r2SCAN+rVV10 gives the reaction Hf(OtBu)4 → Hf(OtBu)3* + OtBu* (Hf(OtBu)4 = tetrakis(tert-butoxo)hafnium) at a full inhibitor layer of ethanol (bound by EtOH → C2H5O* + ½ H2; 4.7 per nm²), less one molecule per cell, on clean (111) surface of copper (1.48 nm² of surface per supercell) (remark: includes a rearrangement of the surface; the inhibitors move aside, over an unknown barrier) a Bader charge of the reacting Cu atom at the transition state of 0.33 e, a Bader charge of the reacting Hf atom at the transition state of 2.63 e and a Bader charge of the reacting O atom at the transition state of -1.13 e.